{"compound": "Mo interstitial in a-Na2Si2O5", "system": "total cell charge +2, mean over cells of the lowest-energy site", "method": "DFT-r2SCAN", "remark": "this method missed its lab check; a learned potential made the glass", "distance from Mo to its nearest atom [Å]": 2.09}
{"compound": "Nb", "space_group": "Im-3m, #229", "system": "Ir in an interstitial position (Ir_i)", "method": "DFT-r2SCAN", "remark": "not checked against measurements", "solution energy (against bulk Ir) [eV]": 1.70}
{"compound": "amorphous In-Ga-Zn oxide (In:Ga:Zn = 2:1:2)", "system": "O atom (bonded to 1 In, 1 Ga and 2 Zn; 2.51 Å from the defect) at an O vacancy with one H 2.9 Å away (charge -1; as H on metal; the missing O was bonded to 2 Ga and 1 Zn; the metals nearest to the vacant site are In at 2.1 Å, In at 2.1 Å, Zn at 2.2 Å, Zn at 3.3 Å and Ga at 3.4 Å)", "method": "DFT-r2SCAN", "remark": "not checked against measurements; a learned potential made the glass; it may ionize in a larger cell; metals trap two of the electrons, and in HSE06 such forms are almost never as stable as charge +1; includes a lasting rearrangement of the glass; without the cell's charged background, about 0.2 eV higher per unit of positive charge; with the core hole its sign may differ", "initial-state O 1s binding-energy shift (relative to its element's mean in the defect-free film) [eV]": 0.22, "initial-state O 1s binding-energy shift (relative to the same atom without the defect) [eV]": 0.01}
{"compound": "a single Ni adatom on Ru(0001) under 1.5% of biaxial compression", "method": "r²SCAN+rVV10", "distance to the nearest Ru atom (at its lowest site) [Å]": 2.38, "height above the clean surface's outermost atom (at its lowest site) [Å]": 1.79, "Bader charge (at its lowest site) [e]": 0.05, "magnitude of its Hirshfeld spin moment (at its lowest site) [μB]": 0.51, "energy in the hcp hollow less that in the fcc hollow [eV]": -0.172}